At the r²SCAN level, BaN2 (C2/c) shows a mean distance between the barium site and the 10 closest atoms of 2.916 Å.
According to rVV10, BaO4 (P2/m) has a mean distance between the barium site and the 10 closest atoms of 2.829 Å.